Formula	System	Theory	Remark	Bader net atomic charge on the reacting Ru atom, transition state [e]	Bader net atomic charge on the reacting Hf atom, transition state [e]	Bader net atomic charge on the reacting N atom, transition state [e]
O-precovered Ru(0001) (0.25 ML, hcp hollows, 2×2 overlayer)	reaction Hf(NMe2)4 → Hf(NMe2)3* + NMe2* (dissociative adsorption), slab model with a 1.01 nm² lateral cell	r2SCAN+rVV10	crowded by its periodic images	0.24	2.37	-1.06